First-principles data

LDA gives Cs<sub>3</sub>O<sub>4</sub>Tc (I-42m) (remark: doubtful: it includes the strain energy of another functional's geometry) an energy of formation of -1.79 eV per atom.